Calculations on ordered BaSe₀.₅Te₀.₅(010) surface [#59] (t_film = 10.2 Å) with GW (G0W0@PBE) yield a computed band gap of 3.15 eV.
Calculations on Au incorporated on the Ni sublattice (site 1 of 3) in CoNi₃CuAl₅ [#99] (1/12 substitution) with r2SCAN yield a density of states within about 0.4 eV of the Fermi level of 0.344 states/eV per atom, a spin polarisation near the Fermi level of 1.59 %, a net spin moment of the cell of 2.454 μB and a largest spin moment on one atom of 0.806 μB.
Calculations on YCu₄Ga₆ [#187] with MACE-MPA-0 (machine-learned potential) yield a bulk modulus of 84 GPa.
With GFN1-xTB (tight binding), we obtain for Co incorporated on the B sublattice in wurtzite BP (1/24 substitution) a computed gap between filled and empty levels of 0.000 eV.
Calculations on ZrPtPd₂(001) surface [#63] (t_film = 9.2 Å) with HSE06 yield a work function of 4.84 eV.
Calculations on Ti₃WAl₂C₂ [#156] with PBEsol yield an elastic constant C33 of 306.4 GPa, an elastic constant C44 of 134.1 GPa, a Poisson's ratio (Hill average) of 0.193, a longitudinal speed of sound in a polycrystal of 7.325 km/s, a transverse speed of sound in a polycrystal of 4.518 km/s and an elastic Debye temperature of 625.5 K.
Calculations on Ba₂Sr₄Bi₃O₂(101) surface [#139] (t_film = 9.9 Å) with TM yield a work function of 2.80 eV.
Calculations on a thin (001)-oriented layer of TiTaSn (slab thickness of about 7 Å) with HSE06 yield a density of states within about 0.2 eV of the Fermi level of 0.520 states/eV per atom.
With v2-sregTM, we obtain for a thin (110)-oriented layer of Fe₅CoNi₄ (thickness ≈ 8 Å, indexed as {310} in the underlying tetragonal cell, Mn substituted for the outermost Fe) a density of states within about 0.2 eV of the Fermi level of 0.749 states/eV per atom, a spin polarisation near the Fermi level of -55.00 % and a largest spin moment on one atom of 3.888 μB.
Calculations on W₄Ru₃Ir [#42] with PET-OMAD-S (machine-learned potential) yield a volume of 14.6 Å³ per atom.
Calculations on MnCoO₄ [#12] with r²SCAN+D3(BJ) yield a lattice constant a of 10.14 Å, a lattice constant b of 2.835 Å and a lattice constant c of 4.861 Å.
With GAM, we obtain for Sc₂S₂Se(100) surface [#71] (t_film = 7.4 Å) (remark: doubtful: it includes the strain energy of another functional's geometry) a surface energy of 0.71 J/m².